DFT results

TiNi4Pt5 [P4/mmm]
functional: PET-OMat-S (machine-learned potential)
modulus of rigidity (Hill average): 79.50 GPa
Young's modulus (Voigt–Reuss–Hill average): 211.1 GPa
elastic stiffness constant C11: 315.8 GPa
elastic stiffness constant C12: 137.3 GPa
elastic stiffness constant C13: 167.3 GPa
elastic stiffness constant C33: 264.4 GPa

trigonal SnTlCsF6 [P312, trigonal]
functional: PBEsol0
theoretical band gap Eg: 6.87 eV

monoclinic PdNb2Te4 [C2/m, monoclinic]
functional: PET-MAD-S 1.6 (machine-learned potential)
remark: without LO-TO splitting
maximum zone-center phonon frequency (no LO-TO splitting): 246 1/cm

orthorhombic Au3Ti [Pmmn, orthorhombic]
functional: DFT-PBEsol
formation energy from the elements: -0.37 eV atom⁻¹